Simulation summary

## Sr2Mn4PbGe3 (Amm2, orthorhombic)
PBEsol results
lowest optical phonon at the zone centre (negative if imaginary): 63.05 cm⁻¹

## Ba2C3 (Pnnm, orthorhombic)
r2SCAN results
lowest optical phonon at the zone centre (negative if imaginary): 56.90 cm⁻¹